| formula | symmetry | case | functional | mean nearest-neighbor separation [Å] | film thickness t from the outermost nuclear positions [Å] | shortest interatomic distance d_min [Å] |
|---|---|---|---|---|---|---|
| HfAgGe2(100) | P4/nmm | film 9.6 angstroms in thickness | r2SCAN | 2.697 | 8.113 | 2.625 |